Computed values

Task: estimate the HISS result for a freestanding sheet of In2SeS.
Answer: electron affinity 4.1 eV

Task: estimate the DFT-PBEsol result for a Zn-on-In substitution in In2AlTe4 in No. 121 (substitution level 1/8).
Answer: ⟨dNN⟩ (dopant site, 4-fold coordination) 2.646 Å and ΔV/V (per-atom volumes) 0.119 %

Q: What does GAM give for a neutral Ca vacancy in CaMn2NAs in Cmcm (30-atom cell)?
A: The calculated largest energy gap near the Fermi level is 0.467 eV and the calculated HOMO-LUMO gap is 0.000 eV.

Q: What does rVV10 give for a Pt-on-Te substitution in h-GaTe (substitution level 1/16)?
A: The energy of substitution is 1.1 eV.